Calculated properties

vdW-DF-cx predicts that tetragonal ZnGaAl$_{2}$ in P4/mmm has a calculated band gap of 0.00 eV.
G0W0 with spin-orbit coupling gives KICl2 in Pnma a calculated band gap of 4.39 eV.
When Ca2Nb2O7 (phase not stated) is measured, the band gap is 4.3 eV (powder). r2SCANh gives Ca2Nb2O7 in Cc a calculated band gap of 2.91 eV.
HSE predicts that MgIn2I4 in P42/mbc has a calculated band gap of 2.70 eV.
r²SCAN predicts that orthorhombic Pr$_{2}$ReC$_{2}$ in Pnma (remark: 4f levels left out) has a calculated band gap of 0.00 eV.
As measured, PbBi2Se4 (R-3m) has a band gap of 0.32 eV. r2SCAN+rVV10 predicts that rhombohedral PbBi$_{2}$Se$_{4}$ in R$\bar{3}$m has a calculated band gap of 0.70 eV.
r2SCAN+U predicts that LuBiGa2Mo2O12 in Pc has a calculated band gap of 2.20 eV.
Experimentally, In0.20Ga0.80N (alloy, P63mc) has a band gap of 2.4 eV (film, 298 K, n-type, corrected for Fermi energy using interpolated electron mass, resonant Raman scattering). HSE gives orthorhombic InGa$_{4}$N$_{5}$ in Cmc2$_{1}$ a calculated band gap of 2.55 eV.
HSE predicts that orthorhombic CuHg$_{2}$AlTe$_{4}$ in Pmn2$_{1}$ has a calculated band gap of 1.01 eV.
HSE gives tetragonal HgGa$_{2}$GeAs$_{4}$ in I$\bar{4}$ a calculated band gap of 0.08 eV.
DD-r2SCANH with spin-orbit coupling gives TiMgSb2F12 in P3 a calculated band gap of 7.39 eV.
r2SCAN+rVV10 gives monoclinic calcium peroxide in C2/c a calculated band gap of 3.70 eV.
r²SCAN predicts that FeSi-type RhSn has a calculated band gap of 0.00 eV.
HSE gives CsZnSb in P63/mmc a calculated band gap of 1.12 eV.
HSE06+D3 gives rhombohedral Li$_{5}$Mg$_{2}$Bi$_{2}$Sb in R3m (remark: without spin-orbit coupling) a calculated band gap of 0.37 eV.
r2SCAN+rVV10 gives Ta9RhSb2 in P-3c1 a calculated band gap of 0.00 eV.